DFT results

| compound | symmetry | measured | method | remark | result |
|---|---|---|---|---|---|
| cubic strontium zirconate | Pm-3m, no. 221 | SrZrO3 (perovskite, Pnma): Young's modulus 170 GPa | PBE | - | VRH shear modulus G 89.57 GPa; E_VRH 225.0 GPa; elastic stiffness coefficient c11 313.1 GPa; elastic stiffness coefficient c12 74.24 GPa; elastic stiffness coefficient c44 73.77 GPa |
| TiWAl2 | I4/mmm | - | EAM (force field) | - | VRH shear modulus G 24.45 GPa; E_VRH 68.44 GPa; elastic stiffness coefficient c11 139.6 GPa; elastic stiffness coefficient c12 130.8 GPa; elastic stiffness coefficient c13 92.36 GPa; elastic stiffness coefficient c33 128.9 GPa |
| CaCl2 | Fm-3m | - | PBEsol | - | VRH shear modulus G 14.93 GPa; E_VRH 40.22 GPa; elastic stiffness coefficient c11 94.73 GPa; elastic stiffness coefficient c12 18.10 GPa; elastic stiffness coefficient c44 6.97 GPa |
| orthorhombic V2Zr3N5 | Immm, no. 71 | - | MACE-MPA-0 (machine-learned potential) | - | VRH shear modulus G 109.0 GPa; E_VRH 281.2 GPa; Poisson's ratio (Voigt–Reuss–Hill average) 0.289; polycrystalline longitudinal sound velocity 7.420 km s⁻¹; shear sound speed (polycrystalline) 4.039 km s⁻¹; Debye temperature ΘD from the average sound velocity 601.9 K |
| rhombohedral AlGaY2O6 | R3, no. 146 | - | SevenNet-0+D3(BJ) (machine-learned potential) | - | VRH shear modulus G 78.61 GPa; E_VRH 200.3 GPa; elastic stiffness coefficient c11 318.3 GPa; elastic stiffness coefficient c12 154.6 GPa; elastic stiffness coefficient c13 81.22 GPa; elastic stiffness coefficient c33 166.2 GPa |
| diamond cubic silicon | Fd-3m, no. 227 | shear modulus 64.5 GPa, Young's modulus 165 GPa, C11 165.7 GPa (single crystal, 298 K, adiabatic), C12 64.98 GPa, C44 79.6 GPa (single crystal, 298 K, adiabatic) | r2SCAN | - | VRH shear modulus G 68.57 GPa; E_VRH 166.5 GPa; elastic stiffness coefficient c11 167.8 GPa; elastic stiffness coefficient c12 61.53 GPa; elastic stiffness coefficient c44 81.33 GPa |
| trigonal GaInP2 | P3m1, no. 156 | - | PBE | - | VRH shear modulus G 37.80 GPa; E_VRH 94.63 GPa; elastic stiffness coefficient c11 114.3 GPa; elastic stiffness coefficient c12 38.96 GPa; elastic stiffness coefficient c13 29.91 GPa |
| trigonal ZnCdMgTe3 | P3m1, no. 156 | - | MACE-MPA-0+D3(BJ) (machine-learned potential) | - | VRH shear modulus G 13.49 GPa; E_VRH 36.75 GPa; elastic stiffness coefficient c11 66.54 GPa; elastic stiffness coefficient c12 34.22 GPa; elastic stiffness coefficient c13 30.48 GPa; elastic stiffness coefficient c33 76.41 GPa |
| NbSi3C4 | P-4m2 | - | MACE-MPA-0 (machine-learned potential) | - | VRH shear modulus G 72.27 GPa; E_VRH 191.2 GPa; elastic stiffness coefficient c11 351.0 GPa; elastic stiffness coefficient c12 50.40 GPa; elastic stiffness coefficient c13 129.8 GPa; elastic stiffness coefficient c33 293.9 GPa |
| CoCuAl2 | P4/mmm | - | MACE-MPA-0 (machine-learned potential) | - | VRH shear modulus G 70.95 GPa; E_VRH 184.9 GPa; elastic stiffness coefficient c11 219.6 GPa; elastic stiffness coefficient c12 124.4 GPa; elastic stiffness coefficient c13 131.0 GPa; elastic stiffness coefficient c33 199.1 GPa |
| rhombohedral NbAlCSi | R3m, no. 160 | - | SevenNet-l3i5 (machine-learned potential) | doubtful: it relaxed to a cell whose proportions differ from the given one's by over 8% | VRH shear modulus G 52.87 GPa; E_VRH 144.1 GPa; elastic stiffness coefficient c11 243.6 GPa; elastic stiffness coefficient c12 124.4 GPa; elastic stiffness coefficient c13 134.6 GPa; elastic stiffness coefficient c33 321.6 GPa |
| monoclinic GeBiSbTe4 | P2/m, no. 10 | - | PET-OMat-S (machine-learned potential) | - | VRH shear modulus G 12.53 GPa; E_VRH 33.52 GPa |